{"compound": "tetragonal Mo₂CaSrO₈", "space_group": "#82", "method": "PBEsol", "remark": "doubtful", "m_h* (harmonic average over directions) [m_0]": 2.274}
{"compound": "monoclinic Mn₂NbS₆", "space_group": "#12", "system": "atomically thin sheet, N = 2 layers", "method": "r²SCAN+D3(BJ)", "N(E) within ~0.2 eV of E_F [states/eV per atom]": 0.317, "spin polarisation near the Fermi level [%]": -65.98, "largest local magnetic moment (spin contribution) [μB]": 2.876}
{"compound": "monoclinic CuYMg₁₁", "space_group": "#12", "system": "Li at the Mg position (next to 1 Cu, 9 Mg and 2 Y), 4.55% Li substitution", "method": "r²SCAN", "unit-cell edge length a [Å]": 5.662, "b lattice parameter [Å]": 14.28, "lattice parameter c [Å]": 7.558, "⟨d_NN⟩ (dopant site, 12-fold coordination) [Å]": 3.106, "ΔV_atom/V_atom [%]": -0.735}
{"compound": "InAg", "system": "slab cut parallel to the (100) plane, ~13 Å thick, indexed on the ordered crystal's axes, outermost In replaced by Al", "method": "r²SCAN", "workfunction [eV]": 4.32}
{"compound": "Ba2SrLa4O9", "space_group": "R3", "method": "PBEsol", "E_f [eV per atom]": -3.15}
{"compound": "trigonal Zr₄S₂Se₅Te", "space_group": "#156", "system": "Sb at the Te position, sublattice concentration 1/4", "method": "rVV10", "N(E) within ~0.4 eV of E_F [states/eV per atom]": 0.238}
{"compound": "CuAg₃", "system": "slab cut parallel to the (0001) plane, thickness ≈ 9 Å", "method": "PBEsol", "N(E) within ~0.2 eV of E_F [states/eV per atom]": 0.227}
{"compound": "tetragonal Hf₃Ge₂", "space_group": "#127", "system": "Ni at the Hf position (4-fold site), sublattice concentration 1/18", "method": "r²SCAN", "ΔE_sub [eV]": 1.76}